{"formula": "InGaZnO4", "sg": "P2/m", "case": "O vacancy (V(O)), cation-ordered structure, O site coordinated by 1 Ga + 3 In, average distance 2.15 Å, total magnetic moment 0 μB for q = +2 and 1 μB for q = +1, metastable configuration for q = +1", "xc": "HSE06 + one-dimensional multiphonon theory", "remark": "one charge is never the lowest (negative U); from an extrapolated curve; such values missed their lab check badly, and real capture can be far faster", "direct multiphonon capture cross-section at 150 K (electron capture at charge +2) [cm²]": 5.1e-14}